First-principles data

At the GGA-PBEsol level, ordered Na₀.₂₅K₀.₇₅Br (Cmmm) shows a transverse speed of sound in a polycrystal of 1.733 km/s and an elastic Debye temperature of 179.5 K.
At the DFT-LDA level, GaTaO₄ (Cmmm) shows a transverse speed of sound in a polycrystal of 3.590 km/s and an elastic Debye temperature of 542.8 K.
According to GGA-PBEsol, ordered Sn₀.₅Ge₀.₂₅Si₀.₂₅ (Pmm2) has a transverse speed of sound in a polycrystal of 2.482 km/s and an elastic Debye temperature of 271.7 K.
According to GGA-PBEsol, CaCu₂GeS₄ (I222) has a transverse speed of sound in a polycrystal of 2.012 km/s and an elastic Debye temperature of 249.7 K.
At the GGA-PBEsol level, K₄PdPtS₄ (Cm) shows a transverse speed of sound in a polycrystal of 1.945 km/s and an elastic Debye temperature of 223.8 K.
At the GGA-PBEsol level, Fe₅Ge (P-3m1) shows a transverse speed of sound in a polycrystal of 2.983 km/s and an elastic Debye temperature of 446.4 K.
At the PET-OMAD-S (machine-learned potential) level, Ag₃In₂GaO₆ (C2/m) shows a transverse speed of sound in a polycrystal of 2.225 km/s and an elastic Debye temperature of 312.2 K.
At the GGA-PBEsol level, Zr₂Cu₃Ga (R-3m) shows a transverse speed of sound in a polycrystal of 2.792 km/s and an elastic Debye temperature of 375.7 K.
At the GGA-PBEsol level, ordered Sc₀.₆₂₅Ga₀.₃₇₅N (Immm) shows a transverse speed of sound in a polycrystal of 5.137 km/s and an elastic Debye temperature of 770.6 K.
According to PET-OMAD-S (machine-learned potential), ordered Sn₀.₂₅Si₀.₇₅S₂ (P-4) has a transverse speed of sound in a polycrystal of 2.211 km/s and an elastic Debye temperature of 255.7 K.
At the GGA-PBEsol level, BaVNiP2 (I-4m2) shows a transverse speed of sound in a polycrystal of 2.939 km/s and an elastic Debye temperature of 366.8 K.
According to GGA-PBEsol, Nb₂Mn₃Si (R-3m) has a transverse speed of sound in a polycrystal of 3.624 km/s and an elastic Debye temperature of 513.0 K.
According to PET-OMAD-S (machine-learned potential), CdHg3SSeTe2 (Amm2) has a transverse speed of sound in a polycrystal of 1.208 km/s and an elastic Debye temperature of 130.0 K.
According to GGA-PBEsol, Lu₃InO₄F₄ (P1) has a transverse speed of sound in a polycrystal of 2.531 km/s and an elastic Debye temperature of 358.4 K.
At the HSE level, FeCo₂NiN (P4/mmm) shows a transverse speed of sound in a polycrystal of 3.242 km/s and an elastic Debye temperature of 489.5 K.
According to PET-OMat-S (machine-learned potential), K₂Na₂Cd₄BiAs₃ (I4mm) has a transverse speed of sound in a polycrystal of 1.451 km/s and an elastic Debye temperature of 157.7 K.